First-principles data

formula; space group; theory; superconducting temperature by isotropic Eliashberg theory in r2SCAN [K]
CaY2Pd3Al3; Amm2; isotropic Eliashberg theory in r2SCAN; 0.6